First-principles data

r2SCAN+rVV10 predicts that a bilayer of PtSSe (S-Pt-Se from the bottom) on GaS with its upper layer shifted 5/12 of the cell's long diagonal from AbbA AbC stacking (planes lettered upward from the bottom, anions in caps, common lattice by strain, AbbA BcA registry at 1/3) (remark: not checked against measurements) has an energy relative to AbbA BcA stacking of 10.92 meV per unit cell, an interlayer spacing between the facing atomic planes of 3.100 Å and an electrostatic potential step (vacuum above minus below) of 544.2 mV.
r2SCAN+rVV10 gives a parallel bilayer of CdCl2 on GaSe with its upper layer shifted 1/6 of the cell's long diagonal from AbbA AbC stacking (planes lettered upward from the bottom, anions in caps, common lattice by strain, AbbA BcA registry at 1/3) (remark: not checked against measurements) an energy relative to AbbA BcA stacking of 37.63 meV per unit cell, an interlayer spacing between the facing atomic planes of 3.542 Å and an electrostatic potential step (vacuum above minus below) of 28.5 mV.